Computed values

Formula, System, Functional, Remark, Result
"aqueous Si(OH)3-CH2SiH3 + H3O⁺ acid hydrolysis reaction (Si–C cleavage, cluster model of SiC or SiCO)", "2 additional explicit water molecules, 1 M etchant, dissociative pathway", PBE0-D3(BJ)/SMD//B3LYP-D4, "this method missed its lab check; probably too high, as the hydronium must stay beside the bond", "free energy of the pre-reaction complex with respect to the isolated reactants at 25 °C 21.4 kJ mol⁻¹; TS1 Gibbs energy minus the sum of the isolated reactant Gibbs energies (H transfer, T = 25 °C) 141.2 kJ mol⁻¹; ΔG(IM1) vs. separated reactants (bond intact, 25 °C) 119.2 kJ mol⁻¹; second-intermediate free energy ΔG measured from the separate reactants at 25 °C (bond ruptured, nothing bound in its place) 96.4 kJ mol⁻¹; ΔG(TS3, Si–O formation) vs. separated reactants at 25 °C 115.6 kJ mol⁻¹; relative free energy of the product complex (PC) at 25 °C, with the sum of the isolated reactants set to zero -48.8 kJ mol⁻¹"
the aqueous oxidation of the Ga-P bond of GaCl2(H2O)-PH2 (a cluster model of GaP) by H2O2, "3 further explicit waters, etchant at 1 mol/L, multistep oxidation", ωB97M-V/SMD//B3LYP-D4, this method missed its lab check; includes the metal's uptake of water; the metal may hold too few waters, "free energy of the pre-reaction complex with respect to the isolated reactants at 25 °C 9.1 kJ mol⁻¹; Gibbs energy of the first intermediate relative to the separated reactants (with the bond whole and no new group other than water on the metal after the oxidant has split, 25 °C) -322.8 kJ/mol; Gibbs energy of the second intermediate relative to the separated reactants (with the bond whole and no new group other than water on the metal after the oxidant has split, 25 °C) -312.1 kJ/mol; ΔG(TS3, Ga–O formation) vs. separated reactants at 25 °C -300.9 kJ mol⁻¹; Gibbs energy of the third intermediate relative to the separated reactants (with the bond whole and a new group other than water on the metal after the oxidant has split, 25 °C) -308.7 kJ/mol; TS4 Gibbs energy ΔG referenced to the separate reactants at 25 °C (Ga–P bond rupture) -304.9 kJ mol⁻¹"
the aqueous cleavage of the Si-O bond of Si(OH)2F-OSiH3 (a cluster model of SiO2) by OH⁻, "1 further explicit water, etchant at 1 mol/L, associative path", PBE0-D3(BJ)/SMD//B3LYP-D4, "this method missed its lab check; with so few waters the separated reactants lie too high, so the etchant seems too reactive", "free energy of the pre-reaction complex with respect to the isolated reactants at 25 °C -45.4 kJ mol⁻¹; ΔG_TS1 referenced to the separate reactants (Si–O bond making and H transfer, T = 25 °C) 6.9 kJ mol⁻¹; Gibbs free energy of the intermediate (adduct) relative to the separated reactants at 25 °C -48.6 kJ mol⁻¹; ΔG of TS2 vs. separated reactants (Si–O cleavage, 25 °C) -17.3 kJ mol⁻¹; relative free energy of the product complex (PC) at 25 °C, with the sum of the isolated reactants set to zero -46.7 kJ mol⁻¹"
breaking of the Sn-O bond by HF(aq) in tin silicate modeled as the cluster Sn(OH)3-OSi(OH)3, "3 added explicit waters, c(etchant) = 1 mol/L, via initial addition of the new group to the metal", LC-ωPBE-D3(BJ)/SMD//B3LYP-D4, "this method missed its lab check; includes the metal's uptake of water; the metal may hold too few waters; forms with a further bridge, which can be much lower, were left out", "free energy of the pre-reaction complex with respect to the isolated reactants at 25 °C -43.8 kJ mol⁻¹; Gibbs energy change at 25 °C on going from the separated reactants to transition state 1 (Sn-F formation accompanied by 2 H transfers) 4.7 kJ mol⁻¹; relative Gibbs energy ΔG of the intermediate (bond uncleaved, incoming non-water group bound to the metal, 25 °C, separated reactants as zero) -34.8 kJ mol⁻¹; ΔG of TS2 vs. separated reactants (Sn–O cleavage, 25 °C) -16.9 kJ mol⁻¹; relative free energy of the product complex (PC) at 25 °C, with the sum of the isolated reactants set to zero -46.4 kJ mol⁻¹"
"aqueous cleavage of the Si-H bond of Si-H at a corner of a ten-atom cage cut from silicon and capped with H, as on a (111) face (a cluster model of silicon) by water", "neat H₂O, associative path, 3 added explicit H₂O", LC-ωPBE-D3(BJ)/SMD//B3LYP-D4, this method missed its lab check, "free energy of the pre-reaction complex with respect to the isolated reactants at 25 °C 17.0 kJ mol⁻¹; Gibbs free energy of the intermediate (adduct) relative to the separated reactants at 25 °C 126.2 kJ mol⁻¹; ΔG(separated reactants → TS2) at 25 °C (2 H transfers with Si–H bond breaking) 152.5 kJ mol⁻¹; relative free energy of the product complex (PC) at 25 °C, with the sum of the isolated reactants set to zero -20.4 kJ mol⁻¹"
water attack on a SiF3-CH2CH2SiH3 cluster representing SiC or SiCO with Si–C bond rupture in aqueous medium, "neat H₂O, associative path, 3 added explicit H₂O", r²SCAN-D4/SMD//B3LYP-D4, this method missed its lab check, "free energy of the pre-reaction complex with respect to the isolated reactants at 25 °C 20.9 kJ mol⁻¹; Gibbs energy change at 25 °C on going from the separated reactants to transition state 1 (Si-O formation accompanied by 2 H transfers) 47.3 kJ mol⁻¹; Gibbs free energy of the intermediate (adduct) relative to the separated reactants at 25 °C 26.6 kJ mol⁻¹; Gibbs free energy of TS2 (Si–C bond cleavage with 3 H transfers) relative to the separated reactants at 25 °C 127.0 kJ mol⁻¹; relative free energy of the product complex (PC) at 25 °C, with the sum of the isolated reactants set to zero -71.9 kJ mol⁻¹"
HF2⁻-induced rupture of the Si–H bond of Si(OH)2F-H in aqueous media, "plus 3 explicit H2O, etchant conc. 1 M, proceeding associatively", PBE0-D3(BJ)/SMD//B3LYP-D4, this method missed its lab check, "free energy of the pre-reaction complex with respect to the isolated reactants at 25 °C 1.9 kJ mol⁻¹; relative Gibbs energy of TS1 (Si-F formation, 25 °C, separated reactants taken as zero) 24.6 kJ mol⁻¹; Gibbs free energy of the intermediate (adduct) relative to the separated reactants at 25 °C 6.1 kJ mol⁻¹; free energy of the second transition state (Si–H bond breaking and hydrogen transfer) with respect to the isolated reactants at 25 °C 51.9 kJ mol⁻¹; relative free energy of the product complex (PC) at 25 °C, with the sum of the isolated reactants set to zero -84.1 kJ mol⁻¹"
the aqueous cleavage of the Si-Ge bond of Si(GeH3)(OH)2-GeH3 (a cluster model of SiGe) by F⁻ with NH4⁺, "3 further explicit waters, etchant at 1 mol/L, its parts already together, associative path", LC-ωPBE-D3(BJ)/SMD//B3LYP-D4, this method missed its lab check, "free energy of the pre-reaction complex with respect to the isolated reactants at 25 °C 9.1 kJ mol⁻¹; relative Gibbs energy of TS1 (Si-F formation, 25 °C, separated reactants taken as zero) 45.3 kJ mol⁻¹; G_rel of the 1st intermediate (adduct, T = 25 °C, referenced to separated reactants) 28.9 kJ mol⁻¹; ΔG of TS2 vs. separated reactants (Si–Ge cleavage, 25 °C) 53.9 kJ mol⁻¹; free energy of intermediate 2, with the bond cleaved and a new group on the centre, relative to the isolated reactants at 25 °C 37.8 kJ mol⁻¹; ΔG‡ for H transfer via TS3 measured from the separated reactants at 25 °C 36.6 kJ mol⁻¹"